First-principles data

Within r²SCAN, BePt$_2$Fe [P4/mmm, #123] is found to have a net spin moment of 0.90 μ_B/atom.
NpTl$_2$RbF$_8$ [I-4m2, #119] was studied in r2SCAN+U, where its net spin moment equals 0.17 μ_B/atom.
CoNi$_2$Si [P2$_1$/m, #11] was studied in r²SCAN, where its net spin moment equals 0.43 μ_B/atom.
MoFePt6 [P4/mmm] was studied in r²SCAN, where its net spin moment equals 0.00 μ_B/atom.
NiRbCs$_2$Br$_6$ [P-3m1, #164] was studied in r2SCAN+U+rVV10, where its net spin moment equals 0.10 μ_B/atom.
AgMnLa$_2$C [P4/mmm, #123] was studied in r²SCAN, where its net spin moment equals 0.00 μ_B/atom.
Within r2SCAN+rVV10, Np$_2$NaRbBr$_8$ [P-1, #2] is found to have a net spin moment of 0.67 μ_B/atom.
PdSrAsO$_6$ [P312, #149] was studied in r²SCAN, where its net spin moment equals 0.11 μ_B/atom.
C$_{10}$H$_{20}$CuN$_2$O$_4$ [P1, #1] was studied in r2SCAN+rVV10, where its net spin moment equals 0.03 μ_B/atom.
Within r2SCAN+U, TiPuRbBr$_6$ [C2/c, #15] is found to have a net spin moment of 0.78 μ_B/atom.
SnMnF$_6$ [R-3, #148] was studied in r2SCAN+U, where its net spin moment equals 0.00 μ_B/atom.
RbEu(NH2)3 [C2/c] was studied in r²SCAN, where its net spin moment equals 0.63 μ_B/atom.
Sn$_2$GaCa$_8$ [C2/m, #12] was studied in r²SCAN, where its net spin moment equals 0.17 μ_B/atom.
GaNi$_{14}$Sb [P4/mmm, #123] was studied in r²SCAN, where its net spin moment equals 0.49 μ_B/atom.
Within r²SCAN, Eu$_3$SbO$_6$ [R-3, #148] is found to have a net spin moment of 2.00 μ_B/atom.
Within r²SCAN, Ru$_4$Sr$_4$O$_{11}$ [Pm, #6] is found to have a net spin moment of 0.42 μ_B/atom.
Fe$_4$WMg [F-43m, #216] was studied in r²SCAN, where its net spin moment equals 1.30 μ_B/atom.
Tl2Ba2CuO6 [Cmce] was studied in r2SCAN+U, where its net spin moment equals 0.00 μ_B/atom.
PuAg$_3$F$_8$ [C2/m, #12] was studied in r²SCAN, where its net spin moment equals 0.00 μ_B/atom.
GaNi$_6$As [P4/mmm, #123] was studied in r²SCAN, where its net spin moment equals 0.05 μ_B/atom.
TiCs$_3$Cl$_6$ [C2/c, #15] was studied in r2SCAN+U+rVV10, where its net spin moment equals 0.10 μ_B/atom.
RhSr$_2$TeO$_6$ [C2/m, #12] was studied in r²SCAN, where its net spin moment equals 0.00 μ_B/atom.
Within r²SCAN, FeRh5Pt2 [I4/mmm] is found to have a net spin moment of 0.00 μ_B/atom.
Within r2SCAN+U+rVV10, Cs3Rb3VI8 [R-3m] is found to have a net spin moment of 0.20 μ_B/atom.
TaHfC [P3m1, #156] was studied in r²SCAN, where its net spin moment equals 0.12 μ_B/atom.
Within r²SCAN, VEuO$_3$Cl [P2$_1$/c, #14] is found to have a net spin moment of 1.17 μ_B/atom.
Pd$_9$VNb$_2$ [P4/mmm, #123] was studied in r²SCAN, where its net spin moment equals 0.00 μ_B/atom.
GaRuFeMn [Cm, #8] was studied in r²SCAN, where its net spin moment equals 0.00 μ_B/atom.
Within r2SCAN+rVV10, Hf$_2$PaSe$_6$ [C2/m, #12] is found to have a net spin moment of 0.10 μ_B/atom.
Au$_3$AgHf$_2$ [P4mm, #99] was studied in r²SCAN, where its net spin moment equals 0.00 μ_B/atom.
Within r²SCAN, InHfAu$_2$ [P4/mmm, #123] is found to have a net spin moment of 0.00 μ_B/atom.
HfFeAl4 [Pmma] was studied in r²SCAN, where its net spin moment equals 0.00 μ_B/atom.